Simulation summary

compound & space group & case & functional & remark & highest Γ-point phonon frequency [cm-1] \\
\hline
C15 NbCr2 & Fd-3m & - & DFT-r2SCAN & without LO-TO splitting & 408 \\
ZnCaSi2N4 & #82 & - & DFT-PBEsol & without LO-TO splitting & 886 \\
GeH3Cl & #36 & P = 6 GPa & PET-OMat-S+D3(BJ) (machine-learned potential) & without LO-TO splitting & 2224 \\
Zn2SSe & #115 & P = 3 GPa & DFT (LDA) & without LO-TO splitting & 339 \\
SrMgPd6 & P4/mmm & - & PET-MAD-S 1.6 (machine-learned potential) & without LO-TO splitting & 260 \\
In2Si2S3O3 & #1 & uniaxial [001] strain of -1% & DFT-r2SCAN & without LO-TO splitting & 879 \\
Co3Si & #221 & - & DFT-HSE06 & without LO-TO splitting & 314 \\
Sc2CdGa & Fm-3m & on the lattice of Sc2ZnGa & DFT-r2SCAN & without LO-TO splitting & 253 \\
HgCu2SiS4 & #7 & shear strain of +3% between the [001] and [010] directions & DFT-PBEsol & without LO-TO splitting & 504 \\
In2RbKAs2O & #8 & - & PET-MAD-S 1.6 (machine-learned potential) & without LO-TO splitting & 583 \\
CsRbGeCl4 & I4mm & -1% uniaxial strain along [110] & DFT (LDA) & without LO-TO splitting & 213 \\
GaRh2Mn & #225 & uniaxial [001] strain of +1.5% & MACE-MPA-0 (machine-learned potential) & without LO-TO splitting & 207 \\